Computed values

compound & symmetry & system & method & result \\
\hline
Ba1 Ge1 S3 & P2$_{1}$/c, #14 & - & r2SCAN with spin–orbit coupling & valence-band spin splitting 0.00 meV; α (VB spin splitting) 0.00 eV Å; spin splitting of the conduction band 0.00 meV; conduction-band spin-splitting constant α 0.00 eV Å \\
silver dichromate & C2/m, #12 & - & r²SCAN & elastic stiffness constant C$_{11}$ 92.5 GPa; elastic stiffness constant C$_{12}$ 34.6 GPa; elastic stiffness constant C$_{13}$ 44.2 GPa; elastic stiffness constant C$_{22}$ 70.2 GPa; elastic stiffness constant C$_{23}$ 55.5 GPa; elastic stiffness constant C$_{33}$ 70.6 GPa \\
Bi5 Se1 Sr8 & I-4, #82 & - & r2SCAN+rVV10 & formation energy from the elements -1.3 eV/atom \\
O6 Pm1 Pu1 Rb2 & Fm-3m, #225 & - & r²SCAN & CBM effective mass 11.00 m0 \\
As2 S3 Sb1 Sc6 & C2/m, #12 & - & r²SCAN & spectral reflectance R(λ) at 450 nm 35 %; spectral reflectance R(λ) at 550 nm 31 %; spectral reflectance R(λ) at 633 nm 31 %; spectral reflectance R(λ) at 650 nm 30 % \\
ordered AlSb$_{0.75}$As$_{0.25}$ & P-43m, #215 & 121Sb Mössbauer spectrum & r2SCAN+rVV10 & isomer shift at Sb nuclei (InSb standard) 1.54 mm/s; signed quadrupole coupling constant (QCC) of Sb 1.47 mm/s; Sb-site V$_{zz}$ -3.36 ×10²¹ V/m²; EFG asymmetry (Sb) 0.00 \\
As1 Mn1 Te1 & P2$_{1}$/c, #14 & - & r²SCAN & calculated VBM–CBM gap 0.0 eV \\
Ge1 La1 S4 Tl1 & P2$_{1}$/m, #11 & - & r2SCAN+rVV10 & Tl-site V$_{zz}$ 5.70 ×10²¹ V/m²; EFG asymmetry (Tl) 0.18; La-site V$_{zz}$ 8.85 ×10²¹ V/m²; EFG asymmetry (La) 0.95; absolute value of eQV_zz/h at the lanthanum nucleus 44.1 MHz; highest NQR transition frequency for La 8.52 MHz \\